Compound & Symmetry & Case & Theory & Remark & Result \\
\hline
Ta3W4Mo & P4/mmm & Bi substituting for Ta (site 2 of 2), 1 in 12 & DFT-HSE06 & - & substitution energy 3.44 eV \\
Co$_3$Mn$_4$Ni & P4/mmm & (110)-oriented surface, 8.0 Å film & r2SCAN+rVV10 & - & total magnetic moment per atom 2.51 μ_B/atom \\
Mo$_2$Ta$_3$W$_3$ & Amm2 & vanadium at the Ta position (next to 2 Mo, 2 Ta and 4 W), 1 in 12 & DFT-r2SCAN & - & substitution energy 0.12 eV \\
ordered Hf$_{0.5}$Zr$_{0.5}$Si & P4/mmm & (110)-oriented surface, 13.3 Å film & DFT-PBEsol & - & work function Φ 4.54 eV \\
AgAu$_4$Sn & - & (010)-oriented film, about 13 Å thick (on the ordered crystal's own axes), with Co for the outermost Au & DFT-r2SCAN & doubtful & work function Φ 4.66 eV \\
Al$_8$CaCu$_2$Pt$_2$Sr$_3$ & Cm & - & DFT-r2SCAN & - & ΔE$_f$ -0.61 eV/atom \\
As$_2$BK$_3$ & C2/c & (110)-oriented surface, 19.0 Å film & r2SCAN+D3(BJ)-ATM+SOC & - & EA 1.33 eV \\
Ta15W & Pm-3m & Zr substituting for Ta (site 1 of 4), 1 in 30 & DFT-r2SCAN & - & substitution energy 0.50 eV \\
Ti4Fe5Ga & P4/mmm & - & DFT-HSE06 & - & calculated bandgap energy 0.00 eV \\
AsCuMg & P3m1 & (11$\bar{2}$0)-oriented surface, 8.2 Å film & HSE12s & - & EA 3.80 eV \\
RaCuB2O5 & C2 & neutral B vacancy, 27-atom cell & DFT-r2SCAN & - & calculated largest spacing between adjacent energy levels near the Fermi level 2.061 eV; calculated ε(lowest unoccupied) − ε(highest occupied) 0.742 eV \\
CdIn$_2$O$_4$ & I4$_1$/amd & Y at the Cd position (Y$_\text{Cd}$), 1 in 4 & r2SCAN+D3(BJ)-ATM & - & substitution energy -4.83 eV \\
AuGa$_4$La$_2$Rh$_3$ & P$\bar{4}$m2 & neutral Ga vacancy (V$_\text{Ga}$) (site 1 of 3), 30-atom cell, from the pure elements & DFT-r2SCAN & - & E$_f$ 1.57 eV \\
AgCaLaTe$_3$ & P2$_1$/m & (010)-oriented surface, 4.3 Å film & DFT-r2SCAN & - & ionization energy 5.70 eV \\
MoN$_6$Nb$_2$Zr$_3$ & P$\bar{6}$m2 & W at the Nb position (W$_\text{Nb}$), 1 in 8 & DFT-PBEsol & - & N(E) within ~0.4 eV of E$_F$ 0.430 states/eV per atom \\
Al$_6$Fe$_4$MnRe & C2/m & - & DFT-PBEsol & - & atomic volume 12.3 Å³ per atom \\
CoHf$_4$Zn & P4/mmm & - & r2SCAN+rVV10 & - & N(E) within ~0.4 eV of E$_F$ 0.618 states/eV per atom; degree of spin polarisation around E$_F$ -4.22 %; largest on-site spin moment 1.371 μ_B \\
AlNi$_2$Ti$_2$ & P4/mbm & - & SevenNet-l3i5 (machine-learned potential) & - & elastic constant C$_{44}$ 50.70 GPa; VRH Poisson's ratio 0.396; polycrystalline P-wave velocity 5.815 km/s; transverse acoustic velocity v$_T$ in polycrystalline form 2.411 km/s; Debye temperature from elastic constants 337.8 K \\
ordered PtS$_{0.5}$Se$_{1.5}$ & Pm & 2D sheet, 2 layers & r2SCAN+D3(BJ) & - & cleaving energy 0.46 J m⁻² \\
Pt5ZnAl2 & Cmmm & neutral Al-on-Zn antisite, 32-atom cell, from the pure elements & MS-PBEl & doubtful: it includes the strain energy of another functional's geometry & E$_f$ -1.27 eV \\
Cu$_2$Sb$_3$ & R$\bar{3}$c & (10$\bar{1}$1)-oriented surface, 11.2 Å film & OFR2 & - & N(E) within ~0.2 eV of E$_F$ 0.415 states/eV per atom \\
thortveitite-type Lu$_2$O$_7$Si$_2$ & - & Re at the Si position (Re$_\text{Si}$), 1 in 6 & DFT-PBEsol & - & total magnetization of the cell 1 μ_B \\
Ga$_3$Sr$_2$Zn$_6$ & P$\bar{6}$2m & - & MACE-MPA-0 (machine-learned potential) & - & atomic volume 20.9 Å³ per atom \\
AuGa$_2$Sc$_4$Zn & R$\bar{3}$m & neutral Sc-on-Au antisite (Sc$_\text{Au}$), 32-atom cell & DFT-PBEsol & - & N(E) within ~0.4 eV of E$_F$ 0.881 states/eV per atom \\
AlS$_2$Sn & R$\bar{3}$m & (11$\bar{2}$0)-oriented surface, 6.9 Å film & DFT-HSE06 & - & calculated bandgap energy 0.00 eV \\
CaO$_3$Zr & R$\bar{3}$ & - & DFT-HSE06 & - & calculated lowest direct band-gap energy E$_{dir}$ 6.596 eV \\
Ba$_2$HPPd & P2$_1$/m & (010)-oriented surface, 8.8 Å film & DFT (LDA) & - & EA 1.92 eV \\
GaRuSc & P$\bar{6}$2m & neutral Ru-on-Ga antisite (Ru$_\text{Ga}$) (next to 3 Ru and 6 Sc), 27-atom cell, from the pure elements & DFT (LDA) & doubtful: it includes the strain energy of another functional's geometry & E$_f$ 1.68 eV \\
CMo$_2$ & Pnnm & neutral O at an interstitial site (O$_\text{i}$), 24-atom cell & DFT-HSE06 & doubtful: the average over energy may be far from the value at the Fermi level itself, and can even change the other way & N(E) within ~0.4 eV of E$_F$ 0.422 states/eV per atom \\
LaO$_6$PbSb & P312 & (11$\bar{2}$0)-oriented surface, 5.5 Å film & HISS & - & ionization energy 8.41 eV \\
AgAsOS & P2$_1$ & - & DFT-HSE06 & - & calculated largest spacing between adjacent energy levels near the Fermi level 2.825 eV; calculated ε(lowest unoccupied) − ε(highest occupied) 2.825 eV \\
Hf$_5$Ru$_6$Sn & Immm & (001)-oriented surface, 20.4 Å film & DFT-HSE06 & - & work function Φ 4.36 eV \\